Neutral V_{S} (site 2 of 2) in Ge7S2Se3Te2 [Cm, No. 8] (42-atom supercell, elemental reference states) was studied in HSE06 (remark: doubtful: it includes the strain energy of another functional's geometry), where its E_form equals 1.81 eV.
Within PBEsol, the (110) surface plane of CrW3V4 [P4/mmm, No. 123] (8.5 Å thick) is found to have a vacuum work function of 4.84 eV.
Co2Fe4Mn [Fmm2, No. 42] was studied in PBEsol+DMFT, where its max. long-lived d moment (PM state) equals 1.972 μ_B and its largest unscreened (instantaneous) d-shell local moment equals 2.465 μ_B.
The (100) surface plane of Al2Pd5La [I4/mmm, No. 139] (8.3 Å thick) was studied in HSE06, where its vacuum work function equals 3.96 eV.
Pt4Co [I4/mmm, No. 139] was studied in r2SCAN, where its a equals 2.725 Å and its unit cell dimension c equals 19.57 Å.
Neutral H_{i} in PbBaF6 [R-3m, No. 166] (supercell of 24 atoms) was studied in PBEsol, where its calculated largest Eg near the Fermi energy equals 3.152 eV and its calculated ε(lowest unoccupied) − ε(highest occupied) equals 0.164 eV.
Within r²SCAN+D3(BJ), Si_{Ga} (site 3 of 4) in Ga4SeS3 [P-6m2, No. 187] (1 of 32 replaced) is found to have an a of 3.626 Å, a unit cell dimension c of 31.26 Å, an avg. dopant–NN distance (4 neighbors) of 2.256 Å and a ΔV_atom/V_atom of -0.259 %.
ZnCaSrS3 [Cmcm, No. 63] was studied in SevenNet-0 (machine-learned potential), where its E_form equals -1.65 eV/atom.
Within r2SCAN, Sr_{Ti} (next to 10 Pd and 4 Ti) in Pd5Ti3 [P4/mmm, No. 123] (1 of 12 replaced) is found to have a substitution energy E_sub of 2.38 eV.
Within r²SCAN+rVV10, the (11-20) surface plane of AlCuSe2 [R3m, No. 160] (5.9 Å thick) is found to have an EA of 4.95 eV.
Ga_{Sn} in SnPbMgSe3 [P3m1, No. 156] (1 of 4 replaced) was studied in LDA, where its calculated ε(lowest unoccupied) − ε(highest occupied) equals 0.000 eV.
Within HSE06+D3, TeP2O6F2 [P-3, No. 147] is found to have a calculated Eg (direct) of 5.138 eV.
NiPS [Pca21, No. 29] was studied in PBEsol, where its DOS within ~0.4 eV of EF equals 0.560 states/eV per atom.
Ga4Al4SeSTe10 [P1, No. 1] was studied in PBEsol, where its crystal density equals 4.976 g cm⁻³, its mean nearest-neighbour distance equals 2.528 Å, its a equals 7.109 Å, its unit-cell edge length b equals 8.136 Å, its unit cell dimension c equals 11.03 Å and its avg. distance from S to its 3 NNs equals 2.362 Å.
Within PBEsol, neutral Ga_{Rh} (8-fold site) in Ga3Rh4Cr [R-3m, No. 166] (32-atom supercell, elemental reference states) is found to have an E_form of 1.89 eV.
Within r2SCAN, the (110) surface plane of PdRb2Cl3I [Amm2, No. 38] (8.2 Å thick) is found to have a specific surface energy of 0.19 J/m2.